According to ωB97M-V/SMD//B3LYP-D4, the first intermediate in the aqueous cleavage of the Ge-Ge bond of Ge(OH)2F-GeH3 (a cluster model of germanium) by HF (3 further explicit waters, etchant at 1 mol/L, associative path; at this point: adduct) has a Ge-Ge Wiberg bond order (bond to the leaving group) of 0.91, an intrinsic atomic orbital charge on the central Ge of 1.42 e and an intrinsic atomic orbital charge on the leaving Ge of 0.29 e.
According to ωB97M-V/SMD//B3LYP-D4, the second transition state in the aqueous oxidation of the Ge-Ge bond of GeH2(OH)-GeH3 (a cluster model of germanium) by H2O2 with HF (3 further explicit waters, etchant at 1 mol/L, its parts already together, multistep oxidation; at this point: Ge-F forms, Ge-O forms, Ge-Ge breaks, O-O breaks and H transfer) (remark: probably too high, as this functional overestimates saddles with a long O-O bond) has a Ge-Ge Wiberg bond order (bond to the leaving group) of 0.67, an intrinsic atomic orbital charge on the central Ge of 0.79 e and an intrinsic atomic orbital charge on the leaving Ge of 0.35 e.
At the ωB97M-V/SMD//B3LYP-D4 level, the fourth transition state in the aqueous oxidation of the Ge-Ge bond of Ge(OH)3-GeH3 (a cluster model of germanium) by peracetic acid with HF (3 further explicit waters, etchant at 1 mol/L, its parts already together, multistep oxidation; at this point: Ge-O forms, Ge-Ge breaks, O-O breaks and H transfer) shows a Ge-Ge Wiberg bond order (bond to the leaving group) of 0.63, an intrinsic atomic orbital charge on the central Ge of 1.44 e and an intrinsic atomic orbital charge on the leaving Ge of 0.30 e.
At the ωB97M-V/SMD//B3LYP-D4 level, the first transition state in the aqueous cleavage of the Ge-Ge bond of Ge(OGeH3)2(GeH3)-GeH3 (a cluster model of germanium under its native oxide) by HF (3 further explicit waters, etchant at 1 mol/L, associative path; at this point: Ge-F forms and 2 H transfers) shows a Ge-Ge Wiberg bond order (bond to the leaving group) of 0.92, an intrinsic atomic orbital charge on the central Ge of 0.92 e, an intrinsic atomic orbital charge on the leaving Ge of 0.25 e and a Ge-F Wiberg bond order (forming bond) of 0.23.